Computed values

## Ba3 O1 Sn1 (space group Imma)
r2SCAN+rVV10 results
elastic modulus c44: 28.5 GPa
elastic modulus c55: 24.4 GPa
elastic modulus c66: 26.9 GPa

## Sr2AcCoO5 (space group I4/mcm)
hybrid DFT (HSE06) results
calculated band gap Eg: 2.7 eV